## WMo2Cr (space group #216)
LAK results
ΔH_f: 0.20 eV per atom

## YMn2Si2 (space group #69)
r2SCAN+rVV10 results
mean atomic volume: 15.7 A^3/atom

## ZnHg2S3 (space group #9)
PET-OMat-S (machine-learned potential) results
mean atomic volume: 24.5 A^3/atom

## YScCO (space group #186)
WC results
mean atomic volume: 15.1 A^3/atom